Calculated properties

crystal  space group  system  method  surface energy γ [J/m²]
AuAl  P21/m  (10-1) surface  LDA  1.03
ZrMnGe  P-62m  (20-21) surface  r²SCAN  1.84
(1 0 0)-oriented In7GdSe20 surface  P2_1  -  r²SCAN+rVV10  0.27
(1 1 -1)-oriented CuGa2O6P surface  C2/c  -  r²SCAN  0.70